{"compound": "Ti3Sc6C7", "space_group": "P-31m", "method": "r2SCAN meta-GGA", "remark": "the magnetic order is undecided", "maximum atomic magnetic moment μ_max [μ_B]": 0.08, "magnetization [T]": 0.11, "unsigned degree of spin polarisation at EF [%]": 15}